| compound | symmetry | system | expt. | method | remark | formation energy [eV/atom] |
|---|---|---|---|---|---|---|
| RbInAsH | P6<sub>3</sub>mc, no. 186 | - | - | r2SCAN meta-GGA | - | -0.46 |
| Cd<sub>3</sub>Pb<sub>2</sub>Se<sub>4</sub>Te | R3m, no. 160 | - | - | GGA-PBEsol | - | -0.40 |
| calcium lanthanum yttrium telluride CaLaY<sub>2</sub>Te<sub>4</sub> | Imma, no. 74 | Imma chemical order, 62% hetero-pairs | - | SCAN | doubtful: it includes the strain energy of another functional's geometry | -1.60 |
| zinc-blende HgO | - | - | HgO (yellow, Pnma): formation enthalpy = -90 kJ/mol (298 K) | RPA@r2SCAN | doubtful: it includes the strain energy of another functional's geometry | -0.25 |
| ScCuZnAl | F-43m | - | - | HSE06 hybrid DFT | - | -0.40 |
| ordered Ba<sub>0.5</sub>Sr<sub>0.5</sub>PtPb<sub>3</sub> | Amm2, no. 38 | - | - | TM | doubtful: it includes the strain energy of another functional's geometry | -0.37 |
| Lu3PdNi2 | P4/mmm | - | - | r2SCAN+rVV10 | - | -0.61 |
| EuNi | Cmcm | - | - | optPBE-vdW | doubtful: it includes the strain energy of another functional's geometry | -0.26 |
| niobium tin selenide NbSn<sub>3</sub>Se<sub>8</sub> | P3m1, no. 156 | - | - | rev-vdW-DF2 | - | -0.42 |
| yttrium manganese ruthenium germanide YMnRuGe<sub>2</sub> | I-4m2, no. 119 | - | - | MS-PBEl | doubtful: it includes the strain energy of another functional's geometry | -0.68 |
| vanadium iron nitride V<sub>3</sub>FeN | Cmcm, no. 63 | - | - | r2SCAN meta-GGA | - | -0.55 |
| NbW<sub>2</sub>S<sub>3</sub>Se<sub>3</sub> | P3m1, no. 156 | - | - | HSE06+D3(BJ) | doubtful: it includes the strain energy of another functional's geometry | -0.87 |
| VRuCoAg | Pmmm | - | - | GGA-PBEsol | doubtful | 0.21 |
| tantalum niobium selenide TaNbSe | P4mm, no. 99 | - | - | DFT-LDA | doubtful: it includes the strain energy of another functional's geometry | -0.52 |
| ordered BeAl<sub>0.5</sub>Ga<sub>0.5</sub>SiN<sub>3</sub> | P1, no. 1 | - | - | GGA-PBEsol | - | -1.23 |
| niobium sulfide NbS<sub>2</sub> | P-6m2, no. 187 | - | NbS2 (phase not stated): formation enthalpy = -356 kJ/mol (298.15 K) | MACE-MPA-0 (machine-learned potential) | doubtful: it includes the strain energy of another functional's geometry | -1.02 |
| aluminum molybdenum oxide Al<sub>6</sub>MoO<sub>12</sub> | R-3, no. 148 | - | - | rMS-RPBEl | doubtful: it includes the strain energy of another functional's geometry | -2.49 |
| sodium aluminum sulfide NaAlS<sub>2</sub> | I-42d, no. 122 | - | - | DFT-LDA | doubtful: it includes the strain energy of another functional's geometry | -1.30 |
| C3Ge12Si | R3m | - | - | r2SCAN meta-GGA | - | 0.45 |
| Ta-Cd compound TaCd<sub>12</sub> | Im-3, no. 204 | - | - | MACE-MPA-0 (machine-learned potential) | - | 0.13 |
| W-Cu compound WCu<sub>5</sub> | P-62m, no. 189 | - | - | optB88-vdW | doubtful: it includes the strain energy of another functional's geometry | 0.28 |
| copper magnesium germanide Cu<sub>6</sub>MgGe | P4/mmm, no. 123 | - | - | r2SCAN meta-GGA | - | 0.00 |
| Lu<sub>5</sub>CSe<sub>4</sub> | I4/m, no. 87 | - | - | mBEEF | - | -1.47 |
| ordered Hg<sub>0.5</sub>Zn<sub>0.5</sub>S<sub>0.25</sub>Se<sub>0.75</sub> | R3m, no. 160 | - | - | MS-PBEl | doubtful: it includes the strain energy of another functional's geometry | -0.37 |
| K<sub>2</sub>LaSbTe<sub>3</sub>S | Pm, no. 6 | - | - | rVV10 | - | -1.12 |
| cesium lithium yttrium iodide Cs<sub>2</sub>LiYI<sub>6</sub> | Fm-3m, no. 225 | - | - | HSE06 hybrid DFT | - | -1.69 |
| yttrium scandium arsenide YSc<sub>2</sub>As<sub>3</sub> | I4/mmm, no. 139 | - | - | MS-B86bl | doubtful: it includes the strain energy of another functional's geometry | -1.47 |
| Ru-Cu-Al compound RuCu<sub>3</sub>Al<sub>6</sub> | P3m1, no. 156 | - | - | HSE06 hybrid DFT | - | -0.38 |
| vanadium nickel sulfide VNi<sub>4</sub>S<sub>4</sub> | I-42m, no. 121 | - | - | BLYP | doubtful: it includes the strain energy of another functional's geometry | -0.47 |
| cobalt tungsten arsenide CoWAs<sub>2</sub> | P6<sub>3</sub>/mmc, no. 194 | - | - | MACE-MPA-0 (machine-learned potential) | - | -0.06 |
| Ba-Zn-Al compound Ba<sub>2</sub>Zn<sub>7</sub>Al | P-4m2, no. 115 | - | - | SevenNet-0 (machine-learned potential) | - | -0.24 |
| Nb-Ag compound NbAg<sub>2</sub> | Immm, no. 71 | - | - | HSE06 hybrid DFT | doubtful: it includes the strain energy of another functional's geometry | 0.37 |